Q: What does r2SCAN ΔSCF give for a Ga atom (neighbours O at 1.91, 1.93, 1.96 and 2.17 Å; H at 1.67 Å; nearest metal Ga at 3.10 Å; 1.67 Å from the defect) at an O vacancy holding one H (charge +1; as H on metal; the missing O was bonded to 1 In, 1 Ga and 1 Zn; nearest metals Ga at 2.0 Å, In at 2.3 Å, Zn at 2.5 Å, Ga at 2.8 Å and Ga at 3.2 Å) in amorphous InGaZnO4 (remark: not checked against measurements; a learned potential made the glass; without the cell's charged background, about 0.2 eV higher per unit of positive charge)?
A: The core-electron binding energy shift ΔCEBE of Ga 2p from the Ga mean in the defect-free film is 0.52 eV.